Computed values

Rh8Ge (I4/mmm), +3% biaxial strain in the (110) plane; HISS; calculated band gap: 0.00 eV
PuGe3 (Pm-3m); HSEsol (remark: not the ground state); calculated band gap: 0.00 eV
Cu3AgO4 (Fmmm); PBEsol+DMFT; calculated band gap: 0.00 eV
BiSe2 (P-1), 4 GPa; DFT (LDA) (remark: doubtful: the gap is so narrow that the bands may be crossed or inverted); calculated band gap: 0.11 eV
Sb4O2S2TeSe (P1); HSE06+D3; calculated band gap: 1.30 eV
C4H20Cl6Ir2O6 (P-1), -3% uniaxial strain along [100]; HSE12; calculated band gap: 4.21 eV
Pb2V3O8 (C2/m); DFT-HSE06; calculated band gap: 2.27 eV
chalcopyrite-type ZnGeP2, -1.5% (110) biaxial strain, out-of-plane dimension fixed; DFT-HSE06; calculated band gap: 1.90 eV; vs experiment: unstrained ZnGeP2 (I-42d): band gap = 2.1 eV (single crystal, 300 K)
YPd2Al (P6_3/mmc), under biaxial strain of +1% in the (0001) plane; DFT-HSE06; calculated band gap: 0.00 eV
CaPdGe (P21/c); HSE12s; calculated band gap: 0.00 eV
Fe5Ir4 (I4/mmm), +1.2% shear strain between [110] and [001]; DFT-HSE06 (remark: not the ground state); calculated band gap: 0.00 eV
Ta2W3Mo2 (R-3m), under biaxial strain of +1% in the (0001) plane; PBEsol+DMFT; calculated band gap: 0.00 eV